Computed values

| Crystal | Case | Theory | Remark | ¹⁷O quadrupolar coupling constant C_Q [MHz] | η (EFG) |
|---|---|---|---|---|---|
| non-crystalline InGaZnO₄ | O atom (bonded to 2 In, 1 Ga and 1 Zn; 3.91 Å from the defect) at an O vacancy (charge +2; the missing O was bonded to 1 In and 2 Ga; nearest metals Ga at 1.9 Å, Ga at 2.2 Å, In at 2.3 Å, Zn at 2.8 Å and Zn at 2.9 Å) | r2SCAN | such values missed their lab check; a learned potential made the glass | 4.92 | 0.28 |